crystal  symmetry  case  method  calculated band gap [eV]
orthorhombic ClGaTe  Pca2$_{1}$  -  HSE06  3.36
rhombohedral Li$_{2}$Sn$_{2}$Te$_{3}$  R$\bar{3}$m  start: r²SCAN  GW (G0W0 from r2SCAN)  1.18
Zn2GeSiAs4  I-4  -  HSE06  1.44
CsRbS  F-43m  -  r2SCAN  2.29